crystal; space group; functional; remark; result
Ba₃Sc₂Te₂O₁₂; P-6m2; r2SCAN (on a learned potential's structures, which DFT didn't relax again where its forces were small, with any size correction from that potential's own relaxations); here with no correction for the supercell's size; migration energy Em of Cu_i along the easiest route 0.8 eV
ordered Sr₀.₄Ca₀.₆F₂; R-3m; r2SCAN meta-GGA; -; "density 3.71 g/cm^3; energy above the convex hull of competing phases 13 meV per atom; energy of cohesion 5.46 eV per atom"
Hf₁₆Ta₂CdGa₄C₁₂Bi₄; P2/m; r2SCAN+rVV10; -; "area-averaged γ of the equilibrium crystal shape (ECS) 0.47 J/m^2; fraction of the Wulff shape covered by the predominant {hkl} family 83 %; Wulff shape flatness 9.05; equilibrium crystal shape (ECS) elongation 1; Wulff shape sphericity Ψ 0.46"
titanium vanadium molybdenum oxide (TiV₂MoO₁₀); P2₁; G0W0@r2SCAN; -; calculated direct–fundamental quasiparticle gap difference (G₀W₀, electron–hole interaction neglected) 0.13 eV